First-principles data

crystal	case	theory	remark	Arrhenius activation energy of molecular desorption (250 °C) [eV]	log10 of the rate constant of molecular desorption in s⁻¹ (150 °C)	log10 of the rate constant of molecular desorption in s⁻¹ (250 °C)	log10 of the rate constant of molecular desorption in s⁻¹ (350 °C)
methylated amorphous SiO₂ with 2.8 × 10¹⁴ Si-CH₃/cm² and 1.4 × 10¹⁴ OH/cm² (SiOCH model)	(1,3-cyclohexadiene)(p-cymene)ruthenium adsorbed on a full inhibitor layer of (dimethylamino)trimethylsilane (bound by SiMe3(NMe2) + H* → SiC3H9* + C2H7N; 0.7 per nm²), cell footprint 1.45 nm²	transition-state theory on ωB97M-V//r2SCAN+rVV10	not checked against measurements; one patch of a glass that a learned potential made; the slab may have a lower form; with estimated vibrations	0.83	9.0	10.9	12.2